Crystal	Space group	System	Theory	Remark	Result	measured
MnTe	P6₃/mmc	ε_biax = +3% in the (11-20) plane, all other strains zero	WC	doubtful	density of states N(E) averaged over approximately EF ± 0.2 eV 0.240 states/eV per atom	-
HfFe₂	Fd-3m	AFM stacking of FM (001) layers	PBEsol	-	density of states N(E) averaged over approximately EF ± 0.2 eV 1.469 states/eV per atom; largest single-site spin moment (m_max) 0.675 μB; relative energy vs. the run started from ferromagnetic order 97.53 meV per Fe atom	-
tetragonal BaFe₂As₂	I4/mmm	under uniaxial strain of +1.6% in the [001] direction	optB88-vdW	-	density of states N(E) averaged over approximately EF ± 0.2 eV 0.648 states/eV per atom	-
RuCoMnNi	Pmmm	-	WC	-	density of states N(E) averaged over approximately EF ± 0.2 eV 1.345 states/eV per atom; ⟨vF⟩ 2.589 10⁵ m/s; DOS spin polarization near EF 37.68 %; largest single-site spin moment (m_max) 2.169 μB	-
FePd	Pm-3m	-	LDA	not the ground state	density of states N(E) averaged over approximately EF ± 0.2 eV 1.500 states/eV per atom; ⟨vF⟩ 2.656 10⁵ m/s; DOS spin polarization near EF -87.22 %; largest single-site spin moment (m_max) 2.862 μB	FePd (P4/mmm): ordered moment 2.9 μB (for Fe, neutron diffraction)
SnMoS₄	P2/m	-	r2SCAN+rVV10	-	density of states N(E) averaged over approximately EF ± 0.2 eV 0.354 states/eV per atom	-
NbMoCN	R3m	-1% biaxial strain in the (0001) plane	r2SCAN	-	density of states N(E) averaged over approximately EF ± 0.2 eV 0.354 states/eV per atom; ⟨vF⟩ 5.622 10⁵ m/s	-
rock-salt ZrN	Fm-3m	+3% biaxial strain in the (001) plane	r2SCAN	-	density of states N(E) averaged over approximately EF ± 0.2 eV 0.339 states/eV per atom; ⟨vF⟩ 9.895 10⁵ m/s; energy relative to the unstrained structure 37.73 meV atom⁻¹; average of the two in-plane principal stresses (tension taken as positive) 15.40 GPa	-
CuGaO2	Cmmm	started as Cmmm (form 1)	PBEsol	doubtful	density of states N(E) averaged over approximately EF ± 0.2 eV 0.249 states/eV per atom	-
Ag₂InTaO₅	P4mm	-	PBEsol	-	density of states N(E) averaged over approximately EF ± 0.2 eV 0.056 states/eV per atom	-
MoIrSi	F-43m	-	PBEsol	-	density of states N(E) averaged over approximately EF ± 0.2 eV 0.742 states/eV per atom; ⟨vF⟩ 3.765 10⁵ m/s	-
Cs	Im-3m	-	r2SCAN	-	density of states N(E) averaged over approximately EF ± 0.2 eV 1.180 states/eV per atom; ⟨vF⟩ 6.162 10⁵ m/s	-
TiAl	P-6m2	-1% biaxial strain parallel to (0001)	PBEsol	-	density of states N(E) averaged over approximately EF ± 0.2 eV 1.159 states/eV per atom; ⟨vF⟩ 3.080 10⁵ m/s; energy relative to the unstrained structure 2.204 meV atom⁻¹; average of the two in-plane principal stresses (tension taken as positive) -2.201 GPa	-
antiperovskite La₃AlC	-	+1.2% shear, axes [110] and [001]	PBEsol	-	density of states N(E) averaged over approximately EF ± 0.2 eV 0.792 states/eV per atom; energy relative to the unstrained structure 0.402 meV atom⁻¹; τ_shear 0.405 GPa	-
Bi₂RuFeO₆	R3	+1% biaxial strain parallel to (0001)	PBE+U	-	density of states N(E) averaged over approximately EF ± 0.2 eV 0.421 states/eV per atom; DOS spin polarization near EF -80.79 %; largest single-site spin moment (m_max) 4.087 μB	-
Sn₄Ge₃C	P-43m	-	r2SCAN	doubtful	density of states N(E) averaged over approximately EF ± 0.2 eV 0.088 states/eV per atom	-